{"compound": "InAsTe3", "space_group": "#11", "system": "holes", "method": "HSE06 + spin-orbit coupling", "Seebeck coefficient at 600 K (doping 1e+18 per cm³) [μV/K]": -54, "Seebeck coefficient at 600 K (doping 1e+19 per cm³) [μV/K]": -2, "Seebeck coefficient at 600 K (doping 1e+20 per cm³) [μV/K]": 223, "Seebeck coefficient at 600 K (doping 1e+21 per cm³) [μV/K]": 114}
{"compound": "NaCd4P3", "space_group": "R-3m", "system": "electrons", "method": "r²SCAN + spin-orbit coupling", "remark": "The undoped crystal's own electrons and holes change the coefficient by 10 μV/K or more up to 10¹⁸ per cm³ at 600 K and up to 10¹⁸ at 900 K, and the second set's often at heavier doping and lower temperature too. Those values hang on the gap, and on giving electrons and holes the same relaxation time. r2SCAN usually makes a gap too narrow. HSE06 gives these bands a gap of 0.65 eV", "Seebeck coefficient at 600 K (doping 1e+18 per cm³) [μV/K]": -277, "Seebeck coefficient at 600 K (doping 1e+19 per cm³) [μV/K]": -144, "Seebeck coefficient at 600 K (doping 1e+20 per cm³) [μV/K]": -94}
{"compound": "sulvanite-type Cu3NbTe4", "system": "electrons in the conduction band", "method": "HSE06 + spin-orbit coupling", "Seebeck coefficient at 600 K (doping 1e+18 per cm³) [μV/K]": -691, "Seebeck coefficient at 600 K (doping 1e+19 per cm³) [μV/K]": -493, "Seebeck coefficient at 600 K (doping 1e+20 per cm³) [μV/K]": -297, "Seebeck coefficient at 600 K (doping 1e+21 per cm³) [μV/K]": -119}
{"compound": "Sn3O4", "space_group": "#14", "system": "electrons in the conduction band", "method": "r²SCAN + spin-orbit coupling", "Seebeck coefficient at 600 K (doping 1e+18 per cm³) [μV/K]": -582, "Seebeck coefficient at 600 K (doping 1e+19 per cm³) [μV/K]": -385, "Seebeck coefficient at 600 K (doping 1e+20 per cm³) [μV/K]": -194, "Seebeck coefficient at 600 K (doping 1e+21 per cm³) [μV/K]": -53}
{"compound": "SmVO4", "space_group": "#88", "system": "electrons in the conduction band", "method": "r²SCAN + spin-orbit coupling", "Seebeck coefficient at 600 K (doping 1e+18 per cm³) [μV/K]": -827, "Seebeck coefficient at 600 K (doping 1e+19 per cm³) [μV/K]": -628, "Seebeck coefficient at 600 K (doping 1e+20 per cm³) [μV/K]": -430, "Seebeck coefficient at 600 K (doping 1e+21 per cm³) [μV/K]": -235}
{"compound": "Ba5Bi2OSe", "space_group": "#123", "system": "electrons in the conduction band", "method": "r²SCAN + spin-orbit coupling", "remark": "The undoped crystal's own electrons and holes change the coefficient by 10 μV/K or more up to 10¹⁸ per cm³ at 600 K and up to 10¹⁹ at 900 K, and the second set's often at heavier doping and lower temperature too. Those values, of which some even have their sign reversed, hang on the gap, and on giving electrons and holes the same relaxation time. r2SCAN usually makes a gap too narrow. HSE06 gives these bands a gap of 0.44 eV", "Seebeck coefficient at 600 K (doping 1e+18 per cm³) [μV/K]": -129, "Seebeck coefficient at 600 K (doping 1e+19 per cm³) [μV/K]": -240, "Seebeck coefficient at 600 K (doping 1e+20 per cm³) [μV/K]": -117, "Seebeck coefficient at 600 K (doping 1e+21 per cm³) [μV/K]": -81}
{"compound": "Ba2ZnF6", "space_group": "#64", "system": "electrons in the conduction band", "method": "HSE06 + spin-orbit coupling", "Seebeck coefficient at 600 K (doping 1e+18 per cm³) [μV/K]": -514, "Seebeck coefficient at 600 K (doping 1e+19 per cm³) [μV/K]": -318, "Seebeck coefficient at 600 K (doping 1e+20 per cm³) [μV/K]": -140}
{"compound": "LaInWO6", "space_group": "P-31c", "system": "electrons", "method": "HSE06 + spin-orbit coupling", "Seebeck coefficient at 600 K (doping 1e+18 per cm³) [μV/K]": -589, "Seebeck coefficient at 600 K (doping 1e+19 per cm³) [μV/K]": -392, "Seebeck coefficient at 600 K (doping 1e+20 per cm³) [μV/K]": -207, "Seebeck coefficient at 600 K (doping 1e+21 per cm³) [μV/K]": -82}
{"compound": "BaAu2SnS4", "space_group": "#20", "system": "electrons in the conduction band", "method": "r²SCAN + spin-orbit coupling", "remark": "The undoped crystal's own electrons and holes change the coefficient by 10 μV/K or more up to 10¹⁸ per cm³ at 900 K, and the second set's often at heavier doping and lower temperature too. Those values hang on the gap, and on giving electrons and holes the same relaxation time. r2SCAN usually makes a gap too narrow. HSE06 gives these bands a gap of 1.40 eV", "Seebeck coefficient at 600 K (doping 1e+18 per cm³) [μV/K]": -470, "Seebeck coefficient at 600 K (doping 1e+19 per cm³) [μV/K]": -276, "Seebeck coefficient at 600 K (doping 1e+20 per cm³) [μV/K]": -113, "Seebeck coefficient at 600 K (doping 1e+21 per cm³) [μV/K]": -39}
{"compound": "Sr4Al6O12Te sodalite", "system": "electrons in the conduction band", "method": "r²SCAN + spin-orbit coupling", "Seebeck coefficient at 600 K (doping 1e+18 per cm³) [μV/K]": -460, "Seebeck coefficient at 600 K (doping 1e+19 per cm³) [μV/K]": -266, "Seebeck coefficient at 600 K (doping 1e+20 per cm³) [μV/K]": -102}
{"compound": "AuTeI", "space_group": "#14", "system": "electrons in the conduction band", "method": "HSE06 + spin-orbit coupling", "Seebeck coefficient at 600 K (doping 1e+18 per cm³) [μV/K]": -700, "Seebeck coefficient at 600 K (doping 1e+19 per cm³) [μV/K]": -502, "Seebeck coefficient at 600 K (doping 1e+20 per cm³) [μV/K]": -306, "Seebeck coefficient at 600 K (doping 1e+21 per cm³) [μV/K]": -116}
{"compound": "Cs2YbCl4", "space_group": "#139", "system": "electrons in the conduction band", "method": "r²SCAN + spin-orbit coupling", "remark": "The undoped crystal's own electrons and holes change the coefficient by 10 μV/K or more up to 10¹⁹ per cm³ at 600 K and up to 10²⁰ at 900 K, and the second set's often at heavier doping and lower temperature too. Those values hang on the gap, and on giving electrons and holes the same relaxation time. r2SCAN usually makes a gap too narrow. HSE06 gives these bands a gap of 2.19 eV", "Seebeck coefficient at 600 K (doping 1e+18 per cm³) [μV/K]": -232, "Seebeck coefficient at 600 K (doping 1e+19 per cm³) [μV/K]": -216, "Seebeck coefficient at 600 K (doping 1e+20 per cm³) [μV/K]": -121}
{"compound": "La2GaAlO6", "space_group": "#12", "system": "holes", "method": "HSE06 + spin-orbit coupling", "Seebeck coefficient at 600 K (doping 1e+18 per cm³) [μV/K]": 828, "Seebeck coefficient at 600 K (doping 1e+19 per cm³) [μV/K]": 629, "Seebeck coefficient at 600 K (doping 1e+20 per cm³) [μV/K]": 432, "Seebeck coefficient at 600 K (doping 1e+21 per cm³) [μV/K]": 239}
{"compound": "Na5ReO6", "space_group": "#12", "system": "electrons in the conduction band", "method": "HSE06 + spin-orbit coupling", "Seebeck coefficient at 600 K (doping 1e+18 per cm³) [μV/K]": -750, "Seebeck coefficient at 600 K (doping 1e+19 per cm³) [μV/K]": -552, "Seebeck coefficient at 600 K (doping 1e+20 per cm³) [μV/K]": -355, "Seebeck coefficient at 600 K (doping 1e+21 per cm³) [μV/K]": -164}
{"compound": "Sr2MgWO6", "space_group": "#87", "system": "holes", "method": "HSE06 + spin-orbit coupling", "Seebeck coefficient at 600 K (doping 1e+18 per cm³) [μV/K]": 806, "Seebeck coefficient at 600 K (doping 1e+19 per cm³) [μV/K]": 608, "Seebeck coefficient at 600 K (doping 1e+20 per cm³) [μV/K]": 410, "Seebeck coefficient at 600 K (doping 1e+21 per cm³) [μV/K]": 214}
{"compound": "RbAu(SeO4)2", "space_group": "#12", "system": "electrons in the conduction band", "method": "HSE06 + spin-orbit coupling", "Seebeck coefficient at 600 K (doping 1e+18 per cm³) [μV/K]": -750, "Seebeck coefficient at 600 K (doping 1e+19 per cm³) [μV/K]": -552, "Seebeck coefficient at 600 K (doping 1e+20 per cm³) [μV/K]": -352, "Seebeck coefficient at 600 K (doping 1e+21 per cm³) [μV/K]": -147}
{"compound": "Ba3Ge6O9N4", "space_group": "#143", "system": "holes", "method": "HSE06 + spin-orbit coupling", "remark": "The holes are so heavy that they may hop rather than move in bands, which the calculation assumes", "Seebeck coefficient at 600 K (doping 1e+18 per cm³) [μV/K]": 793, "Seebeck coefficient at 600 K (doping 1e+19 per cm³) [μV/K]": 594, "Seebeck coefficient at 600 K (doping 1e+20 per cm³) [μV/K]": 395, "Seebeck coefficient at 600 K (doping 1e+21 per cm³) [μV/K]": 192}
{"compound": "LaIrGe3", "space_group": "#107", "system": "holes", "method": "HSE06 + spin-orbit coupling", "Seebeck coefficient at 600 K (doping 1e+18 per cm³) [μV/K]": 2, "Seebeck coefficient at 600 K (doping 1e+19 per cm³) [μV/K]": 2, "Seebeck coefficient at 600 K (doping 1e+20 per cm³) [μV/K]": 2, "Seebeck coefficient at 600 K (doping 1e+21 per cm³) [μV/K]": 3}
{"compound": "Ba2CaGa2P4", "space_group": "#12", "system": "electrons in the conduction band", "method": "r²SCAN + spin-orbit coupling", "remark": "The undoped crystal's own electrons and holes change the coefficient by 10 μV/K or more up to 10¹⁸ per cm³ at 600 K and up to 10¹⁹ at 900 K, and the second set's often at heavier doping and lower temperature too. Those values hang on the gap, and on giving electrons and holes the same relaxation time. r2SCAN usually makes a gap too narrow. HSE06 gives these bands a gap of 0.86 eV", "Seebeck coefficient at 600 K (doping 1e+18 per cm³) [μV/K]": -345, "Seebeck coefficient at 600 K (doping 1e+19 per cm³) [μV/K]": -355, "Seebeck coefficient at 600 K (doping 1e+20 per cm³) [μV/K]": -183, "Seebeck coefficient at 600 K (doping 1e+21 per cm³) [μV/K]": -29}
{"compound": "SrNiTeO6", "space_group": "#149", "system": "electrons in the conduction band", "method": "HSE06 + spin-orbit coupling", "Seebeck coefficient at 600 K (doping 1e+18 per cm³) [μV/K]": -770, "Seebeck coefficient at 600 K (doping 1e+19 per cm³) [μV/K]": -572, "Seebeck coefficient at 600 K (doping 1e+20 per cm³) [μV/K]": -374, "Seebeck coefficient at 600 K (doping 1e+21 per cm³) [μV/K]": -185}
{"compound": "CaPd3O4", "space_group": "#223", "system": "electrons in the conduction band", "method": "r²SCAN + spin-orbit coupling", "remark": "The undoped crystal's own electrons and holes change the coefficient by 10 μV/K or more up to 10²⁰ per cm³ at 300 K, up to 10²¹ at 600 K and up to 10²¹ at 900 K, and the second set's often at heavier doping and lower temperature too. Those values, of which some even have their sign reversed, hang on the overlap, and on giving electrons and holes the same relaxation time. r2SCAN can close a real gap", "Seebeck coefficient at 600 K (doping 1e+18 per cm³) [μV/K]": 19, "Seebeck coefficient at 600 K (doping 1e+19 per cm³) [μV/K]": 18, "Seebeck coefficient at 600 K (doping 1e+20 per cm³) [μV/K]": 6, "Seebeck coefficient at 600 K (doping 1e+21 per cm³) [μV/K]": -55}
{"compound": "V2O3(SeO4)2", "space_group": "#15", "system": "electrons in the conduction band", "method": "HSE06 + spin-orbit coupling", "Seebeck coefficient at 600 K (doping 1e+18 per cm³) [μV/K]": -720, "Seebeck coefficient at 600 K (doping 1e+19 per cm³) [μV/K]": -522, "Seebeck coefficient at 600 K (doping 1e+20 per cm³) [μV/K]": -325, "Seebeck coefficient at 600 K (doping 1e+21 per cm³) [μV/K]": -137}
{"compound": "SiTe2", "space_group": "I-42d", "system": "electrons", "method": "HSE06 + spin-orbit coupling", "Seebeck coefficient at 600 K (doping 1e+18 per cm³) [μV/K]": -551, "Seebeck coefficient at 600 K (doping 1e+19 per cm³) [μV/K]": -355, "Seebeck coefficient at 600 K (doping 1e+20 per cm³) [μV/K]": -172, "Seebeck coefficient at 600 K (doping 1e+21 per cm³) [μV/K]": -51}
{"compound": "cristobalite-type BPO4", "system": "electrons in the conduction band", "method": "HSE06 + spin-orbit coupling", "Seebeck coefficient at 600 K (doping 1e+18 per cm³) [μV/K]": -508, "Seebeck coefficient at 600 K (doping 1e+19 per cm³) [μV/K]": -312, "Seebeck coefficient at 600 K (doping 1e+20 per cm³) [μV/K]": -135}
{"compound": "YCu3S3", "space_group": "#162", "system": "holes", "method": "r²SCAN + spin-orbit coupling", "Seebeck coefficient at 600 K (doping 1e+18 per cm³) [μV/K]": 635, "Seebeck coefficient at 600 K (doping 1e+19 per cm³) [μV/K]": 438, "Seebeck coefficient at 600 K (doping 1e+20 per cm³) [μV/K]": 251, "Seebeck coefficient at 600 K (doping 1e+21 per cm³) [μV/K]": 117}
{"compound": "mixed-valence perovskite CsAuCl3", "system": "electrons in the conduction band", "method": "HSE06 + spin-orbit coupling", "Seebeck coefficient at 600 K (doping 1e+18 per cm³) [μV/K]": -592, "Seebeck coefficient at 600 K (doping 1e+19 per cm³) [μV/K]": -394, "Seebeck coefficient at 600 K (doping 1e+20 per cm³) [μV/K]": -198, "Seebeck coefficient at 600 K (doping 1e+21 per cm³) [μV/K]": -41}
{"compound": "Bi2Ti2O7", "space_group": "#12", "system": "holes", "method": "HSE06 + spin-orbit coupling", "Seebeck coefficient at 600 K (doping 1e+18 per cm³) [μV/K]": 688, "Seebeck coefficient at 600 K (doping 1e+19 per cm³) [μV/K]": 490, "Seebeck coefficient at 600 K (doping 1e+20 per cm³) [μV/K]": 294, "Seebeck coefficient at 600 K (doping 1e+21 per cm³) [μV/K]": 117}
{"compound": "InAlO3", "space_group": "#194", "system": "holes", "method": "r²SCAN + spin-orbit coupling", "Seebeck coefficient at 600 K (doping 1e+18 per cm³) [μV/K]": 824, "Seebeck coefficient at 600 K (doping 1e+19 per cm³) [μV/K]": 626, "Seebeck coefficient at 600 K (doping 1e+20 per cm³) [μV/K]": 428, "Seebeck coefficient at 600 K (doping 1e+21 per cm³) [μV/K]": 238}
{"compound": "BaZrO3", "space_group": "#140", "system": "electrons in the conduction band", "method": "HSE06 + spin-orbit coupling", "Seebeck coefficient at 600 K (doping 1e+18 per cm³) [μV/K]": -627, "Seebeck coefficient at 600 K (doping 1e+19 per cm³) [μV/K]": -430, "Seebeck coefficient at 600 K (doping 1e+20 per cm³) [μV/K]": -240, "Seebeck coefficient at 600 K (doping 1e+21 per cm³) [μV/K]": -91}
{"compound": "Zn4TeSe2S", "space_group": "#121", "system": "holes", "method": "HSE06 + spin-orbit coupling", "Seebeck coefficient at 600 K (doping 1e+18 per cm³) [μV/K]": 595, "Seebeck coefficient at 600 K (doping 1e+19 per cm³) [μV/K]": 400, "Seebeck coefficient at 600 K (doping 1e+20 per cm³) [μV/K]": 220, "Seebeck coefficient at 600 K (doping 1e+21 per cm³) [μV/K]": 88}
{"compound": "cubic vacancy-ordered double perovskite Rb2SnI6", "system": "electrons in the conduction band", "method": "HSE06 + spin-orbit coupling", "Seebeck coefficient at 600 K (doping 1e+18 per cm³) [μV/K]": -402, "Seebeck coefficient at 600 K (doping 1e+19 per cm³) [μV/K]": -223, "Seebeck coefficient at 600 K (doping 1e+20 per cm³) [μV/K]": -79}
{"compound": "CsGaHP3O10", "space_group": "#5", "system": "holes", "method": "HSE06 + spin-orbit coupling", "remark": "The holes are so heavy that they may hop rather than move in bands, which the calculation assumes", "Seebeck coefficient at 600 K (doping 1e+18 per cm³) [μV/K]": 804, "Seebeck coefficient at 600 K (doping 1e+19 per cm³) [μV/K]": 606, "Seebeck coefficient at 600 K (doping 1e+20 per cm³) [μV/K]": 407, "Seebeck coefficient at 600 K (doping 1e+21 per cm³) [μV/K]": 205}